crystal & space group & system & functional & result \\
\hline
hexagonal SrLiAs & P6$_{3}$/mmc & - & DFT-PBEsol & shear modulus (Hill average) 35.68 GPa; Young's modulus (Hill average) 83.82 GPa; elastic constant C11 99.67 GPa; elastic constant C12 18.17 GPa; elastic constant C13 23.04 GPa \\
cubic Cu$_{6}$ZnO$_{8}$ & Fm$\bar{3}$m & - & SevenNet-l3i5 (machine-learned potential) & shear modulus (Hill average) 29.50 GPa; Young's modulus (Hill average) 82.73 GPa; elastic constant C11 191.4 GPa; elastic constant C12 116.2 GPa; elastic constant C44 25.07 GPa; Poisson's ratio (Hill average) 0.402 \\
tetragonal HfMgTi$_{2}$Sb$_{2}$ & I4mm & with the lattice vectors of HfMgTi$_{2}$Bi$_{2}$ & SevenNet-0 (machine-learned potential) & shear modulus (Hill average) 10.18 GPa; Young's modulus (Hill average) 28.21 GPa; elastic constant C11 55.35 GPa; elastic constant C12 24.37 GPa; elastic constant C13 35.65 GPa; elastic constant C33 82.35 GPa \\
Co5Pt2 & C2/m & - & PET-OMat-S (machine-learned potential) & shear modulus (Hill average) 89.15 GPa; Young's modulus (Hill average) 210.9 GPa; Poisson's ratio (Hill average) 0.183; longitudinal speed of sound in a polycrystal 4.176 km/s; transverse speed of sound in a polycrystal 2.602 km/s; elastic Debye temperature 369.4 K \\
rhombohedral Sc$_{4}$IrCoPd$_{2}$ & R$\bar{3}$m & - & MACE-MPA-0 (machine-learned potential) & shear modulus (Hill average) 43.67 GPa; Young's modulus (Hill average) 117.0 GPa; elastic constant C11 181.8 GPa; elastic constant C12 95.00 GPa; elastic constant C13 89.05 GPa; elastic constant C33 187.4 GPa \\
PbCd3SeTe3 & R3m & - & PET-OMAD-S (machine-learned potential) & shear modulus (Hill average) 4.66 GPa; Young's modulus (Hill average) 13.45 GPa; elastic constant C11 48.48 GPa; elastic constant C12 34.20 GPa; elastic constant C13 31.21 GPa; elastic constant C33 55.05 GPa \\
Co6NiGe2Si2 & P3m1 & - & SevenNet-l3i5 (machine-learned potential) & shear modulus (Hill average) 38.23 GPa; Young's modulus (Hill average) 106.7 GPa; elastic constant C11 235.3 GPa; elastic constant C12 178.0 GPa; elastic constant C13 103.6 GPa; elastic constant C33 294.4 GPa \\
tetragonal BeHgGe$_{2}$P$_{4}$ & I$\bar{4}$ & - & PET-OMAD-S (machine-learned potential) & shear modulus (Hill average) 44.47 GPa; Young's modulus (Hill average) 112.8 GPa; elastic constant C11 121.5 GPa; elastic constant C12 61.50 GPa; elastic constant C13 60.22 GPa; elastic constant C33 122.7 GPa \\
tetragonal Ta$_{2}$CoIrSi$_{2}$ & P$\bar{4}$m2 & - & SevenNet-0 (machine-learned potential) & shear modulus (Hill average) 30.74 GPa; Young's modulus (Hill average) 87.72 GPa; elastic constant C11 222.4 GPa; elastic constant C12 187.0 GPa; elastic constant C13 178.1 GPa; elastic constant C33 269.6 GPa \\
hexagonal MgZrS$_{2}$ & P6$_{3}$/mmc & - & DFT-PBEsol & shear modulus (Hill average) 68.56 GPa; Young's modulus (Hill average) 169.9 GPa; elastic constant C11 184.8 GPa; elastic constant C12 57.15 GPa; elastic constant C13 71.30 GPa \\
trigonal Ti$_{3}$Mo$_{2}$Cu & P$\bar{3}$m1 & - & MACE-MPA-0 (machine-learned potential) & shear modulus (Hill average) 47.31 GPa; Young's modulus (Hill average) 127.8 GPa; elastic constant C11 199.4 GPa; elastic constant C12 123.2 GPa; elastic constant C13 101.1 GPa; elastic constant C33 238.1 GPa \\
monoclinic Hf$_{2}$MnSe$_{3}$S$_{3}$ & Cm & - & rVV10 & shear modulus (Hill average) 20.83 GPa; Young's modulus (Hill average) 52.41 GPa; largest spin moment on one atom 2.951 μB; Poisson's ratio (Hill average) 0.258 \\
tetragonal LaPdAl$_{5}$ & P4/mmm & - & PET-OMat-S (machine-learned potential) & shear modulus (Hill average) 53.87 GPa; Young's modulus (Hill average) 131.5 GPa; elastic constant C11 161.9 GPa; elastic constant C12 28.32 GPa; elastic constant C13 42.06 GPa; elastic constant C33 158.6 GPa \\
In4AlP2Sb3 & Imm2 & on the lattice of In4AlAs2Sb3 & PET-MAD-S 1.6 (machine-learned potential) & shear modulus (Hill average) 25.62 GPa; Young's modulus (Hill average) 64.47 GPa; Poisson's ratio (Hill average) 0.258; longitudinal speed of sound in a polycrystal 4.009 km/s; transverse speed of sound in a polycrystal 2.289 km/s; elastic Debye temperature 241.0 K \\
tetragonal Ti$_{4}$Mn$_{3}$Fe & P4/mmm & - & PET-OMat-S (machine-learned potential) & shear modulus (Hill average) 62.13 GPa; Young's modulus (Hill average) 165.1 GPa; elastic constant C11 284.8 GPa; elastic constant C12 100.8 GPa; elastic constant C13 98.81 GPa; elastic constant C33 282.6 GPa \\
tetragonal ordered CuIn$_{0.5}$Ga$_{0.5}$Se$_{2}$ & I$\bar{4}$ & - & PET-OMAD-S (machine-learned potential) & shear modulus (Hill average) 8.52 GPa; Young's modulus (Hill average) 22.86 GPa; elastic constant C11 42.46 GPa; elastic constant C12 32.20 GPa; elastic constant C13 12.10 GPa; elastic constant C33 30.89 GPa \\